First-principles data

According to MACE-MPA-0 (machine-learned potential), orthorhombic NbLa₃O₇ (#63) (+2.4% uniaxial strain along [010]) has a strain energy of 3.415 meV/atom and a uniaxial tensile stress (negative in compression) of 2.965 GPa.

According to hybrid DFT (HSE06), HgAs2 (Pna21) (on the lattice of ZnAs2) has a calculated E_gap of 1.3 eV.

At the r²SCAN+rVV10 level, trigonal Bi₄InSe₇ (#164) (-2% biaxial strain in the (0001) plane) shows a calculated E_gap of 0.0 eV.

At the optB88-vdW level, orthorhombic CuIrRuNb (#47) shows a density of states within about 0.2 eV of the Fermi energy of 0.954 states/eV per atom and a mean carrier speed at the Fermi energy of 2.810 10⁵ m/s.